Computed values

With GGA-PBE, we obtain for Zr4CN3 in C2/m (remark: doubtful: it includes the strain energy of another functional's geometry) a ΔH<sub>f</sub> of -1.51 eV/atom.